transition-state theory on PBEsol with r2SCAN+rVV10's prefactor gives a single Ir adatom at a B step (with a triangular microfacet) of Os(0001) (remark: the same calculation in r2SCAN+rVV10 missed its lab check on barriers) a jump rate per path parallel to the step at its foot, 25 °C of 0.00047 s⁻¹, a jump rate per path parallel to the step at its foot, 100 °C of 0.53 s⁻¹, a jump rate per path parallel to the step at its foot, 250 °C of 1600 s⁻¹ and a jump rate per path parallel to the step at its foot, 400 °C of 130000 s⁻¹. transition-state theory on r2SCAN+rVV10 predicts that a single Mg adatom at an A step (with a square microfacet) of Ir(111) (remark: this method missed its lab check on barriers) has a jump rate per path parallel to the step at its foot, 25 °C of 220000 s⁻¹, a jump rate per path parallel to the step at its foot, 100 °C of 6.8e+06 s⁻¹, a jump rate per path parallel to the step at its foot, 250 °C of 3.4e+08 s⁻¹ and a jump rate per path parallel to the step at its foot, 400 °C of 3e+09 s⁻¹. transition-state theory on r2SCAN+rVV10 with RPBE's prefactor gives a single Ir adatom at an A step (with a square microfacet) of Ni(111) (remark: this method missed its lab check on barriers) a jump rate per path parallel to the step at its foot, 25 °C of 5.3 s⁻¹, a jump rate per path parallel to the step at its foot, 100 °C of 1200 s⁻¹, a jump rate per path parallel to the step at its foot, 250 °C of 590000 s⁻¹ and a jump rate per path parallel to the step at its foot, 400 °C of 1.8e+07 s⁻¹. transition-state theory on PBEsol with r2SCAN+rVV10's prefactor predicts that a single adatom of Au at a step of type A (square microfacet) on Re(0001) (remark: the same calculation in r2SCAN+rVV10 missed its lab check on barriers) has a jump rate per path parallel to the step at its foot, 25 °C of 660 s⁻¹, a jump rate per path parallel to the step at its foot, 100 °C of 57000 s⁻¹, a jump rate per path parallel to the step at its foot, 250 °C of 9.4e+06 s⁻¹ and a jump rate per path parallel to the step at its foot, 400 °C of 1.6e+08 s⁻¹. transition-state theory on r2SCAN+rVV10 with PBEsol's prefactor gives a single adatom of Zr at a step of type A (square microfacet) on Ti(0001) (remark: this method missed its lab check on barriers) a jump rate per path parallel to the step at its foot, 25 °C of 4400 s⁻¹, a jump rate per path parallel to the step at its foot, 100 °C of 250000 s⁻¹, a jump rate per path parallel to the step at its foot, 250 °C of 2.5e+07 s⁻¹ and a jump rate per path parallel to the step at its foot, 400 °C of 3.2e+08 s⁻¹.